{"formula": "freestanding (101)-oriented HfO2 thin film 8 cation layers thick, cut from the ferroelectric orthorhombic Pca2_1 phase", "case": "polar direction c, surface excess of 3 O per 36 Å² on each side, as peroxo species", "xc": "one-shot HSE06 on r2SCAN+rVV10 orbitals and geometries", "remark": "not checked against measurements; it may have no barrier to the lower form; only metastable", "ionisation energy change ΔIE from the bare film (bulk band-edge reference, two-face average) [eV]": 1.21}